Computed values

r2SCAN+rVV10 with HSE06 band edges gives Br on S's site in Al4(P2S6)3 (C2) (site 4c at 0.08 0.02 0.76, in the growth that favours it most) a formation energy with Fermi level in mid gap of 1.43 eV.